| Compound | Space group | System | Functional | Remark | Result |
|---|---|---|---|---|---|
| wurtzite AlN | P63mc | O on N's site next to Y on Al's site, charge 0, spin 1/2, about C1 symmetry, nucleus: Al with 3 N at 1.90 to 1.92 Å and 1 O at 2.01 Å, with the most spin | PBEsol on HSE06 geometries | this charge is never the stable one | e²qQ/h of ²⁷Al 9.25 MHz; Voronoi atomic spin population ρ 0.210 electrons |
| corundum (alumina) | - | fluorine–nitrogen complex (FO–NO), charge +1, spin 1/2, about C1 symmetry, nucleus: Al with 4 O at 1.78 to 1.94 Å and 1 N at 1.88 Å, 1.88 Å from the atom with the most spin | PBEsol on HSE06 geometries | - | e²qQ/h of ²⁷Al 7.71 MHz; Voronoi atomic spin population ρ 0.000 electrons |
| monoclinic hafnium oxide | - | aluminum–silicon complex (AlHf–SiHf), charge 0, spin 1/2, about C1 symmetry, nucleus: Al with 6 O at 1.86 to 2.01 Å, part of the defect, 4.95 Å from the atom with the most spin | r2SCAN on HSE06 geometries | a lower, rearranged state exists | e²qQ/h of ²⁷Al 5.66 MHz; Voronoi atomic spin population ρ 0.000 electrons |
| quartz-type germanium dioxide | - | aluminum incorporated on the germanium sublattice (AlGe), charge 0, spin 1/2, about C1 symmetry, nucleus: Al with 4 O at 1.70 to 1.87 Å, part of the defect, 1.87 Å from the atom with the most spin | DD-PBE0 on HSE06 geometries | HSE06, which gave the structure, may spread the hole too far | e²qQ/h of ²⁷Al 16.3 MHz; Voronoi atomic spin population ρ -0.010 electrons |
| tetragonal rutile tin dioxide | - | aluminum–gallium complex (AlSn–GaSn), charge -1, spin 1/2, about Cs symmetry, nucleus: Al with 6 O at 1.87 to 2.09 Å, part of the defect, 2.09 Å from the atom with the most spin | HSE | - | e²qQ/h of ²⁷Al -3.25 MHz; η 0.23; Voronoi atomic spin population ρ -0.007 electrons; spin-up minus spin-down s occupation in the atom's PAW sphere -0.002 electrons; p-projected spin magnetization within the atom's PAW sphere -0.003 electrons; integrated d spin density inside the atomic PAW sphere -0.002 electrons |